Ti2NbCo (P4/mmm), (110) surface, 6.4 Å film
functional: PBEsol
work function: 4.27 eV

NiAuSnSb (P3m1), (11-20) surface, 8.2 Å film
functional: r2SCAN
work function: 4.70 eV

(010) F3 N2 O1 Sr6 surface (C2/m), thickness t = 11.1 Å
functional: PBEsol
work function: 2.71 eV

GeSbTe3, sheet
functional: PBEsol
work function: 4.81 eV